Y6MgNi2 (Immm); r²SCAN; phonon-limited resistivity at 300 K: 320.5 μΩ cm
Hf2Zr3AlSi2N (No. 15); r²SCAN; phonon-limited resistivity at 300 K: 105.9 μΩ cm
CaMgAg5 (No. 119); r²SCAN; phonon-limited resistivity at 300 K: 7.4 μΩ cm
Li6Pd5As (No. 12); r²SCAN; phonon-limited resistivity at 300 K: 13.6 μΩ cm
Hf3RuOs2 (P4/mmm); r²SCAN; phonon-limited resistivity at 300 K: 4.9 μΩ cm
CaCu2Si2 (No. 139); r²SCAN; phonon-limited resistivity at 300 K: 8.5 μΩ cm
LaNiC2 (No. 38); r²SCAN; phonon-limited resistivity at 300 K: 79.2 μΩ cm
CsPt9CuSiAs2 (No. 38); r²SCAN; phonon-limited resistivity at 300 K: 65.4 μΩ cm
ScHfB4 (No. 12); GGA-PBEsol; phonon-limited resistivity at 300 K: 8.4 μΩ cm
ScZr2N3 (No. 164); r²SCAN; phonon-limited resistivity at 300 K: 17.1 μΩ cm
Ti5B4C3 (No. 166); r²SCAN; phonon-limited resistivity at 300 K: 11.2 μΩ cm
Zr6PtPb (Pm-3); r²SCAN; phonon-limited resistivity at 300 K: 80.6 μΩ cm